Q: What does rVV10 give for CaAgSeI (R-3m)?
A: The elastic constant C13 is 16.73 GPa, the elastic constant C33 is 38.60 GPa, the elastic constant C44 is 9.39 GPa and the Poisson's ratio (Hill average) is 0.310.

Task: estimate the r²SCAN result for Sc<sub>2</sub>GaN<sub>3</sub> (P-3m1) (+1% equibiaxial strain in (0001)).
Answer: volume 11 Å³/atom

Task: estimate the rVV10 result for PtSe2 (R-3m) (remark: without LO-TO splitting).
Answer: highest zone-center phonon 212 cm-1

Q: What does N12 give for ordered CdS<sub>0.2</sub>Se<sub>0.6</sub>Te<sub>0.2</sub> (R3m) (remark: doubtful: it includes the strain energy of another functional's geometry)?
A: The formation energy is -0.3 eV/atom.

Q: What does GGA-PBEsol give for MgTiRhAl (F-43m)?
A: The formation energy is -0.6 eV/atom.

Task: estimate the DFT-LDA result for MoCo<sub>3</sub>Si<sub>4</sub> (R3).
Answer: density of states within about 0.2 eV of the Fermi level 0.727 states/eV per atom

Task: estimate the GGA-PBEsol result for Ti<sub>6</sub>Ga<sub>2</sub>C (P4/mmm) (remark: without LO-TO splitting).
Answer: highest zone-center phonon 724 cm-1

Q: What does optB88-vdW give for Al2B5N6P (R3m) (+3% biaxial strain in the (0001) plane, other dimensions held)?
A: The calculated smallest direct gap is 1.381 eV.

Task: estimate the PET-MAD-S 1.6 (machine-learned potential) result for Be<sub>2</sub>Zn<sub>3</sub>S<sub>5</sub> (R3m).
Answer: lowest optical phonon at the zone centre (negative if imaginary) 57.46 cm⁻¹, mean lattice thermal conductivity at 300 K 22.79 W/(m K), lattice thermal conductivity across the c axis at 300 K 26.05 W/(m K), lattice thermal conductivity along the c axis at 300 K 16.28 W/(m K) and mean lattice thermal conductivity at 300 K with a single isotope of each element 24.19 W/(m K)

Task: estimate the vdW-DF2 result for SrZn<sub>2</sub>Pd<sub>3</sub> (P6/mmm).
Answer: density of states within about 0.4 eV of the Fermi level 0.316 states/eV per atom and highest zone-centre vibration of the computed cell 203.6 cm⁻¹

Q: What does r2SCAN+D3(BJ) give for lithium metaborate (LiBO<sub>2</sub>) (C2/c)?
A: The lowest optical phonon at the zone centre (negative if imaginary) is 151.5 cm⁻¹.

In the lab, Mg2Ge (Fm-3m) shows a band gap of 0.54 eV (antifluorite, 298 K).
Q: What does B3LYP give for cubic dimagnesium germanide?
A: The calculated band gap is 1.2 eV.